Crystal & Space group & Theory & Remark & Mixing energy relative to Nb3AsP2 and Ta3AsP2 in the Cm structure [meV per atom] \\
\hline
As2 Nb3 P4 Ta3 & Cm, no. 8 & WC & doubtful: it includes the strain energy of another functional's geometry & -1.709 \\